{"compound": "an extra Re atom in amorphous Pd80Si20", "system": "relaxed from the largest voids, mean over sites", "method": "DFT (r2SCAN)", "remark": "a learned potential made the glass", "Bader charge of Re at the transition state of the easiest hop [e]": 0.18, "V_Bader(Re) at the lowest-barrier saddle point [Å3]": 15.9, "magnetic moment of Re at the easiest hop's saddle [Bohr magnetons]": 0.1, "distance between Re and the closest neighboring atom at the saddle point of the lowest-barrier jump [Å]": 2.37}
{"compound": "IrAl", "space_group": "Pm-3m", "system": "Re migration by the vacancy mechanism, on Ir's site, paired with a vacancy of Ir", "method": "DFT (r2SCAN)", "QTAIM (Bader) net atomic charge of Re at the saddle point [e]": -0.79, "magnetic moment of Re at the transition state [Bohr magnetons]": 1.20, "defect relaxation volume in the saddle-point configuration [Å3]": 3.3, "shortest Re-Al interatomic distance at the saddle point [Å]": 2.47, "shortest Re-Ir interatomic distance at the saddle point [Å]": 2.63}
{"compound": "Ti-site Re in amorphous Ti38B25N37", "system": "mean over sites", "method": "DFT (r2SCAN)", "remark": "a learned potential made the glass", "Q_B(Re) [e]": 0.77, "Bader volume of Re [Å3]": 15.3, "atomic magnetic moment of Re [Bohr magnetons]": 0, "distance between Re and the closest atom [Å]": 2.07}
{"compound": "Mo3Si", "space_group": "#223", "system": "Re_Si", "method": "DFT (r2SCAN)", "net Bader charge of rhenium [e]": -0.83, "Re magnetic moment [Bohr magnetons]": 0, "relaxation volume ΔV_rel [Å3]": 4.9, "closest Re-Mo contact [Å]": 2.76}
{"compound": "an extra Re atom in amorphous Ni60Nb40", "system": "relaxed from the largest voids, mean over sites", "method": "DFT (r2SCAN)", "remark": "a learned potential made the glass", "Bader charge of Re at the transition state of the easiest hop [e]": -0.52, "V_Bader(Re) at the lowest-barrier saddle point [Å3]": 18.3, "magnetic moment of Re at the easiest hop's saddle [Bohr magnetons]": 0, "distance between Re and the closest neighboring atom at the saddle point of the lowest-barrier jump [Å]": 2.39}